Computed values

Within PBEsol + transition-state theory with r2SCAN vibrations, orthorhombic CaSi in Cmcm, orthorhombic (Si-rich by 0.2 at.%) (remark: the same calculation in r2SCAN missed its lab check on diffusion in compounds; a lower path may exist) is found to have an Arrhenius activation energy of the c-axis mass-transport diffusion coefficient of Ca (not the tracer coefficient) at 300 °C of 1.15 eV, a log₁₀(Dc / cm² s⁻¹) for net Ca transport at 100 °C (non-tracer) of -21.5, a log₁₀(Dc / cm² s⁻¹) for net Ca transport at 300 °C (non-tracer) of -16.1 and a log₁₀(Dc / cm² s⁻¹) for net Ca transport at 400 °C (non-tracer) of -14.6.